ordered Ga0.2Al0.8As (Cm), (010) facet, film thickness 6.0 Å; optB88-vdW; E_vac − E_VBM 5.52 eV
Cu2MgSn (P63/mmc), Pb incorporated on the Sn sublattice (PbSn), 1/6 substitution; DFT-PBE; energy of substitution 0.59 eV